DFT results

InGaZnO₄ (amorphous, quench rate = 3 K/ps), O vacancy (charge +1; the missing O was bonded to 1 Ga and 2 Zn; nearest metals Ga at 1.8 Å, Zn at 2.1 Å, Zn at 2.1 Å, Zn at 3.2 Å and Zn at 3.5 Å) by HSE06 on r2SCAN geometries (remark: not checked against measurements; a learned potential made the glass; this form is never the stable one in HSE06) → rms EPR linewidth ΔB_rms (whole pattern, In, Ga and H hyperfine structure) 92.3 mT, standard deviation σ of the entire In, Ga and H hyperfine pattern in ESR after removing the nucleus with the largest contribution 9.8 mT, participation ratio (PR) of the spin density as a fraction of a roughly 170-atom cell 0.030